Simulation summary

r2SCAN+rVV10 run on otherwise uncovered (110) surface of GaAs, reaction Ga(C2H5)2* → GaC2H5* + H* + C2H4(g) (β-hydride elimination; the group's β H atom goes to a surface Ga atom that is three or more bonds from its site) at two bonded surface atoms (Ga-H and As-Ga(C2H5)2), 1.35 nm² slab cell finished: d(H–Ga) at the TS (bond formed) = 1.97 angstrom, d(C–H) at the TS (bond cleaved) = 1.67 angstrom, transition-state interatomic distance of the Ga–C bond broken in the reaction, smaller of two values = 2.11 angstrom, TS bond length of the longer of the two Ga–C bonds that are cleaved = 2.38 angstrom, ν_i(TS), lower bound = 705 cm^-1